trinickel aluminide (Ni3Al) in Pm-3m, site-exchange disorder, long-range order 0.90, with 1 for full order and 0 for random, initialized ferromagnetically, frozen ions, averaged over crystal directions | r²SCAN + Kubo-Greenwood on PBEsol geometries (remark: not checked against measurements; the extrapolation to zero broadening is over 20% unsure; spin-orbit coupling, which is left out, would probably raise it; functionals differ widely on it; any ferromagnetism of this host is weak, and may not be real; this functional tends to overestimate metals' moments) | single-spin-channel residual resistivity ρ0 (spin parallel to the initial magnetisation) 40 micro-ohm cm | residual electrical resistivity of the down-spin subband alone (initial moments taken as spin up) 170 micro-ohm cm
amorphous indium gallium zinc oxide with an atomic ratio of In:Ga:Zn = 4:1:1, O atom (neighbours In at 2.13 Å (which has 6 O), In at 2.14 Å (6 O), In at 2.21 Å (6 O)), quenched sample no. 1, free of defects, convolved with a 1 eV broadening function, energies calibrated on the observed peak of ZnO | r²SCAN with half a core hole (remark: such values missed their lab check; a learned potential made the glass) | rising-edge energy at 0.25 Mb in the O K-edge absorption spectrum 530.96 eV | center of gravity of the O K-edge absorption from 528 to 548 eV 537.85 eV | location of the 1st of 3 maxima in the O K-edge absorption cross-section 533.2 eV | position of the 2nd of 3 oxygen K-edge absorption peaks 536.7 eV | photon energy at the 3rd of 3 O K-edge absorption maxima 539.2 eV
amorphous indium gallium zinc oxide with an atomic ratio of In:Ga:Zn = 1:3:2, Ga atom (bonded to 4 O; 3.52 Å from the defect) at interstitial H (charge -1; as H on metal; nearest metals Ga at 1.8 Å, Zn at 1.8 Å, Zn at 2.8 Å, In at 2.9 Å and Ga at 3.1 Å) | DFT (r2SCAN) (remark: not checked against measurements; a learned potential made the glass; usually not the lowest form at this charge; without the cell's charged background, about 0.2 eV higher per unit of positive charge; with the core hole its sign may differ) | initial-state ΔBE(Ga 1s) vs. the Ga mean in the defect-free film 0.08 eV | initial-state contribution to the Ga 1s binding energy shift, referenced to the same atom with no defect present -0.08 eV
C2H5OH adsorbed on bare Cu(110), non-dissociative adsorption, θ = 0.93 nm⁻² | r²SCAN+rVV10 | total Bader charge summed over the adsorbate atoms, net of nuclear charge -0.01 e | ΔWF on adsorption -0.64 eV
thermal ALD of ZrSi2 on Si-terminated ZrSi2(021) (axes c < a < b) from Zr(N(CH3)2)4, then SiH4, then H2, doses: 10 Pa for 2 s then 100 Pa for 10 s then 100 Pa for 10 s, with 5 s purges | a mean-field microkinetic model on rev-vdW-DF2 (worse than guessing on published processes) (remark: this model missed its lab check; growth from the precursor alone may be false; the model has no sink for the precursor's carbon, so any that stays limits growth; no growth of ZrSi2, with solid SiC favoured; that may be false, as this functional puts deposition too far uphill; not yet steady) | net growth per cycle of silicon at a deposition temperature of 200 °C 0.24 atoms/nm² | net growth per cycle of zirconium at a deposition temperature of 200 °C 0.12 atoms/nm²
Si-O bond breaking by H2PO4⁻(aq) in SiO2 modeled as a Si(OSiH3)2(OH)-OH cluster, plus 3 explicit H2O, etchant conc. 1 M, proceeding associatively | ωB97M-V/SMD//B3LYP-D4 (remark: this method missed its lab check) | ΔE‡_elec(gas) contribution to ΔG‡ (25 °C) -138.6 kJ/mol | implicit solvation term in ΔG‡ (25 °C) 122.5 kJ/mol | zero-point energy contribution to the Gibbs free energy of activation at 25 °C 2.8 kJ/mol | ΔH‡_thermal (25 °C, excl. ZPE) -2.7 kJ/mol | entropic contribution (−TΔS‡) to the Gibbs free energy of activation at 25 °C 63.0 kJ/mol
amorphous indium gallium zinc oxide with an atomic ratio of In:Ga:Zn = 1:3:6, O atom (bonded to 1 Ga and 2 Zn; 2.99 Å from the defect) at interstitial H (charge -1; as H on metal; nearest metals Zn at 1.7 Å, Ga at 1.7 Å, Zn at 2.5 Å, Zn at 2.9 Å and Zn at 3.1 Å) | DFT (r2SCAN) (remark: not checked against measurements; a learned potential made the glass; usually not the lowest form at this charge; without the cell's charged background, about 0.2 eV higher per unit of positive charge; with the core hole its sign may differ) | initial-state ΔBE(O 1s) vs. the O mean in the defect-free film -0.53 eV | initial-state contribution to the O 1s binding energy shift, referenced to the same atom with no defect present 0.00 eV
nickel monoaluminide (NiAl) in Pm-3m, zinc atoms randomly occupying aluminum lattice sites, mean over directions with stationary atoms, defect-to-lattice-site ratio 6.1:100, or 12% of the aluminum positions | LDA + Kubo-Greenwood on PBEsol geometries | residual (zero-temperature) resistivity 2.5 micro-ohm cm | specific residual resistivity of the defects ρ0/c 0.41 μΩ cm per % of sites